First-principles data

| Formula | Symmetry | Theory | Calculated band gap [eV] |
|---|---|---|---|
| RbMnSb | P4/nmm | hybrid DFT (HSE06) | 1.63 |